Q: What does RPBE + dilute-defect thermodynamics with r²SCAN vibrations give for a native Al interstitial (Al(i)) in Al8Mo3 (C2/m) (most favourable hollow-site position identified, excluding dumbbell configurations, for the cell choice with β = 101°) (remark: not checked against measurements)?
A: The lg c_d at thermal equilibrium, 400 °C, stoichiometric material, c_d per lattice site is -24.4, the log10 of the equilibrium defect site fraction (per lattice site) at 400 °C, 0.2 at.% Al excess is -21.7 and the log10 of the equilibrium defect site fraction (per lattice site) at 400 °C, 0.2 at.% Mo excess is -26.8.

Task: estimate the RPBE + dilute-defect thermodynamics with r²SCAN vibrations result for antisite Hf on the Al sublattice (Hf(Al)) in Al3Hf (I4/mmm) (D022, mult. 4, site sym. -4m2) (remark: not checked against measurements).
Answer: lg c_d at thermal equilibrium, 400 °C, stoichiometric material, c_d per lattice site -10.6, log10 of the equilibrium defect site fraction (per lattice site) at 400 °C, 0.2 at.% Al excess -20.9 and log10 of the equilibrium defect site fraction (per lattice site) at 400 °C, 0.2 at.% Hf excess -5.1